{"compound": "dissociative electron ionisation of an isolated SiF3(O2CH) molecule into SiF2(O2CH)⁺, atomic fluorine and 2 outgoing electrons", "method": "CCSD(T)//ωB97X-D3(BJ)", "remark": "not checked against measurements", "E_th (thermochemical, 0 K) [eV]": 14.08}
{"compound": "the gas-phase dissociative electron attachment e⁻ + RhF4 → RhF3 + F⁻", "method": "PBE0-D3(BJ)//ωB97X-D3(BJ)", "remark": "not checked against measurements", "E_th (thermochemical, 0 K) [eV]": -0.49}
{"compound": "gas-phase dissociative ionization e⁻ + V(O)Me3 → VMe3 + O⁺ + 2 e⁻", "method": "B2GP-PLYP-D3(BJ)//ωB97X-D3(BJ)", "remark": "not checked against measurements", "E_th (thermochemical, 0 K) [eV]": 20.97}
{"compound": "the gas-phase ion-pair formation e⁻ + TMDSO → (CH3)2SiHOSiH(CH2)CH3⁺ (rearranged) + H⁻ + e⁻", "system": "parent molecule: 1,1,3,3-tetramethyldisiloxane", "method": "B2GP-PLYP-D3(BJ)//ωB97X-D3(BJ)", "remark": "not checked against measurements", "E_th (thermochemical, 0 K) [eV]": 9.21}
{"compound": "the gas-phase dissociative electron attachment e⁻ + SeF → Se + F⁻", "method": "ωB97M-V//ωB97X-D3(BJ)", "remark": "not checked against measurements", "E_th (thermochemical, 0 K) [eV]": 0.10}
{"compound": "SH⁻ + V(SH)3 fragmentation channel in DEA to gaseous V(SH)4", "method": "PBE0-D3(BJ)//ωB97X-D3(BJ)", "remark": "not checked against measurements", "E_th (thermochemical, 0 K) [eV]": 0.37}
{"compound": "reaction IrI(CO)(g) + e⁻ → Ir(CO)(g) + I⁻(g)", "method": "PBE0-D3(BJ)//ωB97X-D3(BJ)", "remark": "not checked against measurements; a ground state's spin is unsure", "E_th (thermochemical, 0 K) [eV]": -0.52}
{"compound": "the gas-phase dissociative ionization e⁻ + CHFCl → CFCl + H⁺ + 2 e⁻", "method": "CCSD(T)//ωB97X-D3(BJ)", "remark": "not checked against measurements", "E_th (thermochemical, 0 K) [eV]": 16.77}